First-principles data

Q: What does DFT (r2SCAN) give for tetragonal TiYGe in No. 129?
A: The field gradient Vzz (Ge) is 1.68 ×10²¹ V/m², the field gradient's asymmetry (Ge) is 0.00, the quadrupole coupling size (Ge) is 7.97 MHz and the highest NQR line (Ge) is 1.33 MHz.

Task: estimate the DFT (r2SCAN) result for orthorhombic Ru<sub>3</sub>NiTi<sub>4</sub> in No. 47.
Answer: states at the Fermi level per eV per atom of its element (Ti 3d) 0.39, states at the Fermi level per eV per atom of its element (Ni 3d) 0.28 and states at the Fermi level per eV per atom of its element (Ru 4d) 0.14

Q: What does DFT (r2SCAN) give for alpha-Na2S2 in P-62m?
A: The bulk modulus is 30 GPa.

Q: What does DFT (r2SCAN) give for monoclinic ZrCu<sub>2</sub>TeSe<sub>2</sub> in No. 12?
A: The mean Bader charge (Cu) is 0.26 e, the mean Bader charge (Zr) is 1.86 e, the mean Bader charge (Te) is -0.75 e and the mean Bader charge (Se) is -0.81 e.

Q: What does r²SCAN+rVV10 give for monoclinic HfTl<sub>2</sub>I<sub>4</sub>Cl<sub>2</sub> in No. 12?
A: The hole mass (along b) is 0.57 m_e, the hole mass (along c) is 0.72 m_e and the hole mass (normal to the bc plane) is 14 m_e.

Q: What does r²SCAN+rVV10 give for monoclinic AgPdSb<sub>6</sub> in No. 12?
A: The nearest neighbours (Pd–Sb) is 2.69 Å and the nearest neighbours (Ag–Sb) is 2.79 Å.

Task: estimate the r²SCAN+rVV10 shifted to the HSE06 gap result for cubic Br6LiRb2Sb in #225.
Answer: onset of direct absorption at 10 per μm 3.53 eV, direct absorption at 589 nm 0.00 per μm and efficiency of an ideal solar cell 0.5 μm thick by direct absorption 1.1 %

Q: What does DFT (r2SCAN) give for MgCd2PuO6 in R3?
A: The hole mass (in the ab plane) is 4.6 m_e.

Q: What does r²SCAN+rVV10 give for monoclinic In<sub>3</sub>Y<sub>2</sub>CeTe<sub>6</sub> in No. 12?
A: The site moments (Ce) is 1.06 μB.

Task: estimate the DFT (r2SCAN) result for orthorhombic Gd<sub>2</sub>TeO<sub>6</sub> in No. 19.
Answer: bulk modulus 137 GPa

Task: estimate the DFT (r2SCAN) result for Hf2FeCo in P4/mmm.
Answer: interband ε2 (3 eV) 19 and interband ε2 (5 eV) 11

Task: estimate the DFT (r2SCAN) result for tetragonal Ga<sub>2</sub>ZnAgBa in No. 119.
Answer: plasma frequency 4.77 eV, rms Fermi velocity 6.17 ×10⁵ m/s, resistivity times mean free path 15.8 ×10⁻¹⁶ Ω m², lowest plasma frequency 4.52 eV, highest plasma frequency 5.24 eV and resistivity times mean free path along best axis 15.5 ×10⁻¹⁶ Ω m²